Simulation summary

crystal & symmetry & system & functional & heat of solution of W [eV] & heat of solution of W at saturation [eV] & change of volume by one atom of W [Å³] \\
\hline
MgSi & P21/m & dilute W solute & r2SCAN & 1.09 & 2.03 & -17.7 \\
YHf$_{2}$N$_{3}$ & P$\bar{3}$m1 & dilute W impurity & r2SCAN & 2.25 & 2.25 & -3.2 \\
Co25Ru4 & I-43m & dilute W solute & r2SCAN & 0.08 & 0.39 & 2.2 \\
FeCo & Fd-3m & dilute W solute & r2SCAN & 1.11 & 1.11 & 5.7 \\